| formula | case | functional | remark | result |
|---|---|---|---|---|
| α-quartz SiO₂(0001) with a geminal silanol density of 9.7 nm⁻² | etch step (*O)2SiF2 + HCl(g) + H2O(g) → (*O)SiClF2 + *OH + H2O(g) (HCl breaking the Si-O back bond, with H2O as the proton's relay), cell area 1.44 nm² | rev-vdW-DF2//r2SCAN+rVV10 | r2SCAN+rVV10 missed its lab check on barriers; a higher saddle may lie on the way; a lower adsorbed state, with the proton already passed, may exist; the saddle covers only a later part of the step | E(TS) − E(adsorbed reactants) 1.64 eV |
| H-terminated Si(111) with one H per top-layer Si atom | etch step (*Si)SiH3 + H2O(g) → *SiH + SiH3(OH)(g) (H2O breaking the last Si-Si back bond), 1.15 nm² supercell | RPBE//r2SCAN+rVV10 | r2SCAN+rVV10 missed its lab check on barriers | forward activation barrier starting from the adsorbed reactant 1.52 eV; transition-state energy relative to the separated reactants 1.58 eV; reverse barrier from the adsorbed products 1.98 eV; overall activation energy with desorption included, taken as the largest climb from any state to a later one 1.58 eV |